1. Ca2LaInS4 in Imma, Imma site ordering, fraction of unlike pairs = 46%: r2SCANh (remark: doubtful: it includes the strain energy of another functional's geometry) configurational energy (P2/m ordering taken as zero) 0.002 meV per atom
2. SrMgSn2Se4 in Imma, Imma site ordering, fraction of unlike pairs = 62%: PBEsol configurational energy (P2/m ordering taken as zero) -25.24 meV per atom